Computed values

r2SCAN + Landauer transport gives asymmetric Σ17 GB (1 -5 5)∥(-7 -1 1) in bcc Mo, θ = 61.9°, with O on an interstitial site (site ranked 13 of 60 by stability with a machine-learned interatomic potential (1 = most stable), 0.71 solute atoms/nm²) (remark: this method missed its lab check on pure metals' clean boundaries) a specific resistance added to the clean boundary's of 0.050 fΩ m², a specific resistance of 1.00 fΩ m², a mean electron reflection probability (incident from the (1 -5 5) grain) of 53.4 %, a mean electron reflection probability (incident from the (-7 -1 1) grain) of 55.9 % and a Landauer conductance per area of 0.5454 ×10¹⁵ S/m². LAK + Landauer transport gives Al at the (10-13)[1-210] symmetric tilt grain boundary in hcp Ru (substituting for Ru, 1.5 solute atoms per nm²) (remark: the same calculation in r2SCAN missed its lab check on pure metals' clean boundaries; may not be converged) a specific resistance added to the clean boundary's of 0.088 fΩ m², a specific resistance of 0.407 fΩ m², a mean electron reflection probability of 41.9 % and a Landauer conductance per area of 1.030 ×10¹⁵ S/m².